Calculated properties

Formula  Symmetry  Case  Method  Remark  Result
A-La$_{2}$O$_{3}$  -  point defect Pd$_{\mathrm{i}}$  DD-RSH-CAM  a lower state may be missing; less sure for a partly filled d or f shell; r2SCAN misplaces the host's 4f levels; the host's gap may be too wide; this method missed its lab check  transition level above valence band (+4/+2) 1.50 eV; transition level below conduction band (+4/+2) 4.78 eV; transition level above valence band (+2/+1) 2.65 eV; transition level below conduction band (+2/+1) 3.63 eV; transition level above valence band (+1/0) 3.36 eV; transition level below conduction band (+1/0) 2.92 eV
ZnInGaO$_{4}$  R3m, #160  point defect Fe$_{\mathrm{i}}$  r²SCAN with HSE06 band edges  a lower state may be missing; the guest may have taken a host atom's site; less sure for a partly filled d or f shell; an unsure finite-size correction; the host's gap may be too narrow  transition level above valence band (+3/+2) 2.16 eV; transition level below conduction band (+3/+2) 0.87 eV